First-principles data

An O atom (bonded to 1 In, 1 Ga and 1 Zn; 2.11 Å from the defect) at an O vacancy (charge +2; the missing O was bonded to 2 In and 2 Zn; nearest metals Zn at 2.2 Å, In at 2.4 Å, In at 2.4 Å, Ga at 3.0 Å and Zn at 3.5 Å) in amorphous InGaZnO4 was studied in r2SCAN (remark: not checked against measurements; a learned potential made the glass; includes a lasting rearrangement of the glass; without the cell's charged background, about 0.2 eV higher per unit of positive charge; with the core hole its sign may differ), where its O 1s binding energy shift without final-state effects, relative to the O average in the defect-free film equals 0.36 eV and its defect-induced initial-state shift in the O 1s binding energy of the same atom equals 0.58 eV.